| Compound | Space group | Method | Result |
|---|---|---|---|
| ZnIr2Li | Fm-3m, no. 225 | r2SCAN meta-GGA | cell volume per atom 12.8 Å^3/atom |
| LiNbPtZn | F-43m | DFT (PBE) | density 10.09 g cm⁻³; energy relative to the most stable decomposition products 27 meV atom⁻¹; cohesion energy 4.27 eV/atom |
| OsSrO3 | Pm-3m, no. 221 | r2SCAN meta-GGA | width of the transparency window above the lowest plasmon 1.97 eV; spectral width of the hyperbolic region 0.63 eV; CIELAB chroma 40; lightness L* 59; redness (a*) -7; yellowness (b*) 39 |
| RuLaBN | P4/nmm, no. 129 | r2SCAN meta-GGA | formation energy per atom -1.01 eV/atom |
| La3Ti2N6 | I4/mmm | r2SCAN meta-GGA | electrical resistivity at 300 K 61.6 μΩ·cm |
| Ni2HoBaO6 | R3, no. 146 | r2SCAN meta-GGA | formation energy per atom -2.05 eV/atom |
| Zr2NaSe3 | P-6m2, no. 187 | DFT (PBEsol) | cell volume per atom 21.0 Å^3/atom |
| BaP4S | P21/m | r2SCAN meta-GGA | formation energy per atom -0.64 eV/atom |